PBEsol predicts that Mg5S4Te in I-4m2 (under biaxial strain of +2.25% in the (001) plane, other dimensions fixed) (remark: without LO-TO splitting) has a highest optical phonon frequency at Γ of 358 cm-1.